crystal & space group & system & method & remark & result \\
\hline
ZnTi₄As₄Se(001) surface & I4/mmm, tetragonal & 10.1 Å thick film & rev-vdW-DF2 & doubtful: it includes the strain energy of another functional's geometry & γ_surf 0.61 J m⁻² \\
Mo-Ru compound MoRu & P6̄m2, hexagonal & (112̄0)-oriented surface, 5.5 Å thick film & GGA-PBE & - & work function Φ 4.44 eV \\